Compound  Case  Theory  Remark  ΔBE (Si 2p, same atom, with defect minus without) [eV]
SiO$_{2}$/Si(110) interface  Si atom (bonded to 4 Si at 2.35 to 2.36 Å; 2.5 Å from the defect's centre; 8.4 Å into the Si from the interface) at interstitial H (charge -1; 8.2 Å into the Si from the interface) in a stack  r2SCAN ΔSCF on HSE06 geometries  atoms' shifts narrowly missed their lab check; one small model of the interface; the frozen core made Si's shifts 12% too large in test molecules  -0.38